DFT results

| compound | method | remark | electron barrier [eV] | hole barrier [eV] |
|---|---|---|---|---|
| Ir2P/GaN (000-1) Schottky junction | r2SCAN with HSE06 band edges | this method failed its lab check | 1.53 | 1.62 |